Computed values

Al₂BaSi₂ (I4/mmm, #139), after r2SCAN structural relaxation
functional: PBEsol + Boltzmann transport with a constant mean free path
remark: the same calculation in r2SCAN missed its lab check
apparent carrier density from the size of the mean Hall coefficient at 295 K: 0.762 ×10²² cm⁻³
Hall mobility at 295 K per nm of mean free path: 2.57 cm²/(V s)

La3Sn5 (Cmcm), r2SCAN structure, axes b < a < c
functional: LAK + Boltzmann transport with a constant mean free path
remark: the same calculation in r2SCAN missed its lab check
apparent carrier density from the size of the mean Hall coefficient at 295 K: 1.05 ×10²² cm⁻³
Hall mobility at 295 K per nm of mean free path: 2.19 cm²/(V s)

Sc₅Si₃ (P6₃/mcm, #193), after r2SCAN structural relaxation
functional: HSE06 + Boltzmann transport with a constant mean free path
remark: the same calculation in r2SCAN missed its lab check
apparent carrier density from the size of the mean Hall coefficient at 295 K: 0.951 ×10²² cm⁻³
Hall mobility at 295 K per nm of mean free path: 1.98 cm²/(V s)

Cu₄Ge₂Zr₃ (P-62m, #189), after r2SCAN structural relaxation
functional: r²SCAN + Boltzmann transport with a constant mean free path
remark: this method missed its lab check
apparent carrier density from the size of the mean Hall coefficient at 295 K: 0.620 ×10²² cm⁻³
Hall mobility at 295 K per nm of mean free path: 3.03 cm²/(V s)

B2 BeRh, after r2SCAN structural relaxation
functional: r²SCAN + SOC + Boltzmann transport with a constant mean free path
remark: the same calculation in r2SCAN missed its lab check
apparent carrier density from the size of the mean Hall coefficient at 295 K: 4.45 ×10²² cm⁻³
Hall mobility at 295 K per nm of mean free path: 2.58 cm²/(V s)

AsPdSr (P6₃/mmc, #194), after r2SCAN structural relaxation
functional: PBEsol + Boltzmann transport with a constant mean free path
remark: the same calculation in r2SCAN missed its lab check; so anisotropic that a polycrystal's value can lie far from the mean
apparent carrier density from the size of the mean Hall coefficient at 295 K: 1.02 ×10²² cm⁻³
Hall mobility at 295 K per nm of mean free path: 3.95 cm²/(V s)

B₆Ni₁₂Sr (R-3m, #166), after r2SCAN structural relaxation
functional: PBEsol + Boltzmann transport with a constant mean free path
remark: the same calculation in r2SCAN missed its lab check
apparent carrier density from the size of the mean Hall coefficient at 295 K: 6.35 ×10²² cm⁻³
Hall mobility at 295 K per nm of mean free path: 0.691 cm²/(V s)

IrSnZr (P-62c, #190), after r2SCAN structural relaxation
functional: r²SCAN + SOC + Boltzmann transport with a constant mean free path
remark: the same calculation in r2SCAN missed its lab check; so anisotropic that a polycrystal's value can lie far from the mean
apparent carrier density from the size of the mean Hall coefficient at 295 K: 0.804 ×10²² cm⁻³
Hall mobility at 295 K per nm of mean free path: 1.67 cm²/(V s)

RhBi3 (Pnma), r2SCAN structure, axes b < a < c
functional: PBEsol + Boltzmann transport with a constant mean free path
remark: the same calculation in r2SCAN missed its lab check; without dispersion, so weakly bound layers or chains may lie too far apart; the mean Hall coefficient's sign depends on the scattering that is assumed; so anisotropic that a polycrystal's value can lie far from the mean
apparent carrier density from the size of the mean Hall coefficient at 295 K: 2.46 ×10²² cm⁻³
Hall mobility at 295 K per nm of mean free path: 1.14 cm²/(V s)

Ge₃Ni₅ (C2/c, #15), r²SCAN geometry, cell setting with c < b < a
functional: LAK + Boltzmann transport with a constant mean free path
remark: the same calculation in r2SCAN missed its lab check
apparent carrier density from the size of the mean Hall coefficient at 295 K: 10.1 ×10²² cm⁻³
Hall mobility at 295 K per nm of mean free path: 0.438 cm²/(V s)

A15 Nb3Al (Pm-3n), r2SCAN structure
functional: PBEsol + Boltzmann transport with a constant mean free path
remark: the same calculation in r2SCAN missed its lab check; the lattice has imaginary phonons at 295 K in one or more functionals
apparent carrier density from the size of the mean Hall coefficient at 295 K: 3.59 ×10²² cm⁻³
Hall mobility at 295 K per nm of mean free path: 2.30 cm²/(V s)

Co2Al9 (P21/c), r2SCAN structure, axes a < b < c
functional: HSE06 + Boltzmann transport with a constant mean free path
remark: the same calculation in r2SCAN missed its lab check; so anisotropic that a polycrystal's value can lie far from the mean
apparent carrier density from the size of the mean Hall coefficient at 295 K: 1.44 ×10²² cm⁻³
Hall mobility at 295 K per nm of mean free path: 1.58 cm²/(V s)

La7Rh3 (P63mc), r2SCAN structure
functional: HSE06 + Boltzmann transport with a constant mean free path
remark: the same calculation in r2SCAN missed its lab check
apparent carrier density from the size of the mean Hall coefficient at 295 K: 1.07 ×10²² cm⁻³
Hall mobility at 295 K per nm of mean free path: 1.98 cm²/(V s)

LaAuCd (P-62m), r2SCAN structure
functional: HSE06 + Boltzmann transport with a constant mean free path
remark: the same calculation in r2SCAN missed its lab check
apparent carrier density from the size of the mean Hall coefficient at 295 K: 3.46 ×10²² cm⁻³
Hall mobility at 295 K per nm of mean free path: 1.16 cm²/(V s)

La6Ge3I5 (C2/m), r2SCAN structure, axes b < c < a
functional: r²SCAN + SOC + Boltzmann transport with a constant mean free path
remark: the same calculation in r2SCAN missed its lab check; without dispersion, so weakly bound layers or chains may lie too far apart; so anisotropic that a polycrystal's value can lie far from the mean
apparent carrier density from the size of the mean Hall coefficient at 295 K: 0.264 ×10²² cm⁻³
Hall mobility at 295 K per nm of mean free path: 3.26 cm²/(V s)

Cu3Au-type HfRh₃, after r2SCAN structural relaxation
functional: r²SCAN + SOC + Boltzmann transport with a constant mean free path
remark: the same calculation in r2SCAN missed its lab check
apparent carrier density from the size of the mean Hall coefficient at 295 K: 4.43 ×10²² cm⁻³
Hall mobility at 295 K per nm of mean free path: 1.88 cm²/(V s)